Calculated properties

Q: What does r²SCAN give for Ta₂Te₄O₁₃ (space group P1̄, No. 2)?
A: The volume is 14.6 Å³ per atom.

Task: estimate the r²SCAN result for intermetallic MgHfIr₄Zn₂ (space group P4/mmm, No. 123).
Answer: volume 14.7 Å³ per atom

Task: estimate the r²SCAN result for ZrNi2As (space group P63/mmc).
Answer: volume 14.2 Å³ per atom

Task: estimate the r²SCAN result for intermetallic La₂Mg₁₂Ag₇ (space group P6̄, No. 174).
Answer: volume 22.1 Å³ per atom

Q: What does r²SCAN give for NaRuO₅As (space group C2/c, No. 15)?
A: The volume is 11.9 Å³ per atom.

Task: estimate the r²SCAN result for intermetallic Ba₅In₂Sn (space group I4/mcm, No. 140).
Answer: volume 44.6 Å³ per atom

Task: estimate the r²SCAN result for HfZrTi (space group P63/mmc).
Answer: volume 20.9 Å³ per atom

Q: What does r²SCAN give for YSi₄B₁₈C (space group C2/m, No. 12)?
A: The volume is 9.7 Å³ per atom.